Calculated properties

In on Al's site near the interface of Al2O3 on As-terminated In0.5Ga0.5As(001), 0.2 Å into the amorphous Al2O3 from interface 1, the upper As-terminated (001) face of In0.5Ga0.5As against Al2O3, at a site bonded to 1 As + 4 O | HISS (remark: one site in one model; the glass itself may hold the carrier; includes a wider rearrangement of the stack; not converged with the cell's size; the same calculation in HSE06 missed its lab check) | -1/-2 trap level above the In$_{0.5}$Ga$_{0.5}$As valence band edge: 0.75 eV